## EuSO4 (Cmcm)
r²SCAN+U, with Eu²⁺ and U = 5 eV results
lowest empty 4f level in r2SCAN+U: 13.6 eV
r2SCAN+U energy of the highest occupied 4f state: 2.7 eV

## Cs2MnPdCl6 (P4/mmm), transition: Néel
PBE force theorem results
Curie-Weiss temperature ΘCW from force-theorem exchange parameters: -128 K
magnon bandwidth from the magnetic force theorem: 405 meV
spin-wave velocity c from force-theorem calculations: 30.9 km/s